Calculated properties

Crystal  Symmetry  Case  Theory  Remark  Result  measured
Hf2TiSe3Te3  P3m1  neutral Se vacancy (site 3 of 3), 36-atom cell  HSE06+D3(BJ)  -  electronic density of states near the Fermi level (within about 0.4 eV) 0.213 states/eV per atom  -
monoclinic Ca3 Li4 N6 Si2  C2/m, monoclinic  neutral Li vacancy defect (v$_{Li}$), periodic cell with 30 atoms  GAM  doubtful: the moment doesn't fit the electron count, so bands are partly filled on this k-mesh  net μ$_{spin}$ per cell 0.525 Bohr magnetons; largest local spin magnetic moment μ$_{spin}$ 0.058 Bohr magnetons  -
tetragonal Al3 Cu1 Pt4 Sr2  P$\bar{4}$m2, tetragonal  Li incorporated on the Cu sublattice (Li$_{Cu}$), 1 out of 4  HSE  -  substitution energy E$_{sub}$ -0.5 eV  -
AuAgIn4  P4/mmm  (101) surface, 3.8 Å film  r2SCAN+SOC  doubtful  vacuum work function 4.0 eV  -
monoclinic Mo2 V7 W2  C2/m, monoclinic  -  HSE03  -  electronic density of states near the Fermi level (within about 0.4 eV) 0.964 states/eV per atom  -
hexagonal As1 Hf1 Mo1  P$\bar{6}$2m, hexagonal  -  PET-OMat-S (machine-learned potential)  -  softest optical mode frequency at q = 0 (negative if unstable) 87.14 cm-1  -
rhombohedral F6 Mn1 Ni1  R$\bar{3}$, rhombohedral  neutral Ni vacancy defect (v$_{Ni}$), periodic cell with 32 atoms  r2SCAN+rVV10  -  computed max. energy gap near E$_{F}$ 2.081 eV; computed ε(lowest unoccupied) − ε(highest occupied) 0.000 eV  -
tetragonal Ca1 Ga1 Rh2 Si1  I4mm, tetragonal  -  r²SCAN  -  unit-cell parameter a 4.153 Å; c lattice constant 10.07 Å  -
cubic Ru1 Ta15  Pm$\bar{3}$m, cubic  neutral antisite Ru on the Ta sublattice (Ru$_{Ta}$) (site 4 of 4), periodic cell with 32 atoms  HSE  -  electronic density of states near the Fermi level (within about 0.4 eV) 0.885 states/eV per atom  -
θ-aluminum(III) oxide  -  (100) slab, t$_{film}$ = 22.9 Å  HSE06@PBE  -  computed direct band gap 6.495 eV  bulk Al2O3 (α, R-3c): band gap 8.8 eV (300 K)
orthorhombic Co1 Si1 Zr1  Pnma, orthorhombic  (100) slab, t$_{film}$ = 6.4 Å  r²SCAN  -  vacuum work function 4.6 eV  -
tetragonal As1 Li2 S4 Tl1  I$\bar{4}$2m, tetragonal  (100) slab, t$_{film}$ = 6.6 Å  TM  -  ionization potential 6.0 eV  -